Computed values

r²SCAN+rVV10 gives the reaction 1/2 Cl2(g) → Cl(surface) on platinum (110) surface, bare before adsorption, with 13.8 × 10¹⁴ Cl atoms/cm² adsorbed (0.87 nm^2 surface supercell) (remark: this method missed its lab check; a rebuilt layer, which a real surface needn't reach; its electronic state is in doubt; r2SCAN+rVV10's magnetism here may be an artefact) a mean reaction energy (from zero up to this coverage) of -1.42 eV and a mean reaction energy (from 9.2 per nm² up to this coverage) of -0.79 eV.
harmonic transition-state theory on r²SCAN+rVV10//rev-vdW-DF2 gives the reaction CH2CHCHC* → CHCHCHC* + H* on Al/Rh-terminated RhAl(110) (remark: the same calculation in rev-vdW-DF2 missed its lab check on barriers) a log10 of the forward rate constant in s⁻¹ (200 °C) of 6.7, a log10 of the forward rate constant in s⁻¹ (300 °C) of 7.9, a log10 of the forward rate constant in s⁻¹ (400 °C) of 8.7 and a log10 of the backward rate constant in s⁻¹ (300 °C, per site at unit coverages) of 6.3.
r²SCAN+rVV10 gives one molybdenum atom on an unsupported GaSe monolayer with one selenium vacancy on the upper side (as adsorbed, bottom-side approach) a Bader charge of Mo of 0.70 e, a Hirshfeld moment of Mo of 4.33 μB, a net spin moment of 6 μB, a shortest Mo-Se distance of 2.70 Å and a shortest Mo-Ga distance of 2.95 Å.
r²SCAN + T-matrix and Boltzmann transport predicts that F substituting for O in alpha-Al$_2$O$_3$ [R$\bar{3}$c] (F relaxed into a vacancy–F_i-like complex with q = -1, phonon–electron scattering omitted, directional avg.) (remark: this method missed its lab check on dopants that give free carriers; the defect's scattering is probably a little low) has a lattice thermal conductivity at 300 K (1e17 defects/cm³) of 39.5 W/(m K), a lattice thermal conductivity at 300 K (1e18 defects/cm³) of 39.2 W/(m K), a lattice thermal conductivity at 300 K (1e19 defects/cm³) of 37.1 W/(m K), a lattice thermal conductivity at 300 K (1e20 defects/cm³) of 26.3 W/(m K) and a lattice thermal conductivity at 300 K (1e21 defects/cm³) of 11.1 W/(m K).
ωB97M-V//ωB97X-D3(BJ) gives gaseous TeO2Br (name: bromodioxotellurium) (remark: spin-contaminated) a change in the cation's energy on relaxing from the neutral's geometry (the cation is rearranged) of -1.31 eV.
RPBE//rev-vdW-DF2 predicts that the dissociation of adsorbed MoO$_2$(NH$_3$)Cl into adsorbed MoO$_2$(NH$_2$)Cl and H on Mo/N-terminated β-Mo$_2$N(001) has an activation barrier from the adsorbed reactant of 0.75 eV.
HSE gives Re substituting for In in cubic In$_2$O$_3$ (at the 24d position, 6 × O at ⟨d⟩ = 2.19 Å) (remark: this charge state isn't settled) a distance from the Re atom to its nearest neighbour, O (charge +4) of 1.80 Å, a displacement of the Re atom from the lattice site (charge +4) of 0.05 Å, a distance from the Re atom to its nearest neighbour, O (charge +3) of 1.81 Å, a displacement of the Re atom from the lattice site (charge +3) of 0.06 Å, a distance from the Re atom to its nearest neighbour, O (charge +2) of 1.92 Å and a displacement of the Re atom from the lattice site (charge +2) of 0.03 Å.
rev-vdW-DF2 on r²SCAN+rVV10 geometries gives single Fe atom on defective monolayer h-BN (free-standing, 4-atom vacancy: one B and its three first neighbours) (remark: the same calculation in r2SCAN+rVV10 missed its lab check) a binding energy (at its deepest site, against the free atom, positive if bound) of 2.81 eV and an energy relative to an adatom on the pristine sheet (at its deepest site) of -2.52 eV.